PBEsol run on V₂CGe (space group R3m) (remark: without LO-TO splitting) finished: top zone-centre optical mode = 691 cm^-1
HSE06 run on ordered In₀.₅Ga₀.₅As (space group Cmmm) finished: polycrystalline shear modulus in the Voigt-Reuss-Hill approximation = 27.90 GPa, Young's modulus E in the Hill approximation = 72.25 GPa, Voigt-Reuss-Hill Poisson ratio ν_VRH = 0.295, empirical Vickers hardness estimate = 4.213 GPa, longitudinal sound velocity vl (polycrystalline) = 4.317 km/s, polycrystalline shear wave velocity = 2.329 km/s
HSEsol run on hexagonal close-packed Al (101̄1), 10.9 Å film finished: theoretical bandgap energy = 0.0 eV [measured: bulk Al (phase not stated): band gap = 0 eV (a metal, no gap)]
r2SCAN run on Nb10Si6C (space group P-31m), neutral Nb vacancy (site 2 of 3), 34-atom cell finished: average nearest-neighbor outward relaxation at the defect site = -0.100 Å, largest atomic shift in the host crystal = 0.124 Å
r2SCAN run on CsNa₂TaS₄ (space group I4̄2m), substitutional Cd impurity at the Na site, 1 in 8 finished: total spin magnetic moment of the cell = 1 μB, largest local magnetic moment (spin contribution) = 0.189 μB
vdW-DF2 run on Cd₄PdPtCu₆ (space group R3̄m) finished: density of states N(E) averaged over approximately EF ± 0.4 eV = 0.282 states/eV per atom
r2SCAN run on Ti2Ag (space group I4/mmm) finished: volume per atom = 17 Å^3/atom
DD-r2SCANH run on ordered Mg₀.₅Cd₀.₅S₀.₂₅Te₀.₇₅ (space group C2) finished: theoretical widest band gap in the vicinity of the Fermi level = 2.848 eV, theoretical E_LUMO − E_HOMO = 2.848 eV